According to DFT (PBEsol), an atomically thin sheet of Hf3ZrSe4Te4 (+3% in-plane biaxial strain) (remark: doubtful: the gap is so narrow that the bands may be crossed or inverted) has a calculated direct band gap of 0.134 eV.
According to DFT-LDA, InGaAlN3 (P3m1) has a calculated direct band gap of 0.838 eV.